Computed values

| crystal | symmetry | case | theory | remark | maximum magnetic moment per atomic site [μ_B] | lowest site magnetic moment (largest moment taken as positive) [μ_B] | summed site magnetic moments Σm_i per 8-atom cell [μ_B] |
|---|---|---|---|---|---|---|---|
| titanium | P63/mmc, hexagonal | free-standing [10-10] NW (diameter 0.59 nm), 8 atoms per period | RPBE on rescaled r2SCAN geometries | partly reconstructed from the ideal cut | 0.55 | -0.50 | 0.97 |